Simulation summary

* Y$_8$Sb$_4$AsSe$_3$ (R-3m): r²SCAN+rVV10 elastic stiffness constant C$_{11}$ 131 GPa, elastic stiffness constant C$_{12}$ 36.8 GPa, elastic stiffness constant C$_{13}$ 53.5 GPa, elastic stiffness constant C$_{33}$ 118 GPa, elastic stiffness constant C$_{44}$ 65.0 GPa, elastic stiffness constant C$_{14}$ -21.2 GPa